At the rev-vdW-DF2 level, the Al[CH₃CH(CH₂)CH₃]2 adsorbate on the Al-terminated Al₃Ti(110) slab (remark: some starts fell apart, so it may be short-lived) shows a shortest adsorbate-to-substrate Al–Ti bond distance of 2.89 Å, a nearest-neighbor distance from adsorbate Al to surface Al of 3.02 Å, an intra-adsorbate Al–C bond length of 2.02 Å and a longest C-C bond length in the adsorbate of 1.54 Å.
According to rev-vdW-DF2, Al(CH3CH(CH3)O)(N(CH3)2) adsorbed on Al-terminated γ-TiAl(110) has a shortest adsorbate-to-substrate Al–Ti bond distance of 2.57 Å, a nearest-neighbor distance from adsorbate Al to surface Al of 2.73 Å, a shortest adsorbate-to-substrate O–Al bond distance of 2.00 Å, a shortest adsorbate-to-substrate N–Al bond distance of 2.15 Å, a C-C bond length of the adsorbed species of 1.52 Å and an intra-adsorbate Al–O bond length of 1.84 Å.